Computed values

Ni2AlO4 (I41/amd, #141), point defect Si_Al, 1 in every 4 substituted by r2SCAN+rVV10 → electronic DOS in a window of about ±0.4 eV centered on the Fermi energy 0.399 states/eV per atom, spin polarization near the Fermi level 76.65 %, total magnetic moment per cell 13 Bohr magnetons, maximum spin magnetic moment on a single atom 1.454 Bohr magnetons
La4InTe3 (I4/mmm, #139), point defect Ga_In, 1 in every 4 substituted by rev-vdW-DF2 → electronic DOS in a window of about ±0.4 eV centered on the Fermi energy 0.443 states/eV per atom
YPd2Sb (P63/mmc), neutral B interstitial, 32-atom cell by HSE06 → electronic DOS in a window of about ±0.4 eV centered on the Fermi energy 0.374 states/eV per atom
Ba2Pt5Cu5 (Pmmm, #47), neutral point defect V_Cu (next to 4 Cu and 4 Pt), simulation box of 24 atoms by PBEsol → electronic DOS in a window of about ±0.4 eV centered on the Fermi energy 0.449 states/eV per atom
MgLa2Ni4Ge3 (P-4m2, #115), neutral point defect V_La, simulation box of 30 atoms by BEEF-vdW → electronic DOS in a window of about ±0.4 eV centered on the Fermi energy 0.711 states/eV per atom
Pt2Ag3 (R-3m, #166), point defect Zn_Ag (next to 6 Ag and 6 Pt), 1 in every 21 substituted by rev-vdW-DF2 → electronic DOS in a window of about ±0.4 eV centered on the Fermi energy 0.394 states/eV per atom
Zr4TaNb4V3N4 (I4mm, #107) by PBEsol → electronic DOS in a window of about ±0.4 eV centered on the Fermi energy 0.785 states/eV per atom, mixing enthalpy with respect to P4mm ZrTaNbN and P4mm ZrNbVN -1.443 meV/atom
Lu3Pd4 (R-3, #148), point defect Cu_Pd (site 2 of 3), 1 in every 16 substituted by PBEsol → electronic DOS in a window of about ±0.4 eV centered on the Fermi energy 0.493 states/eV per atom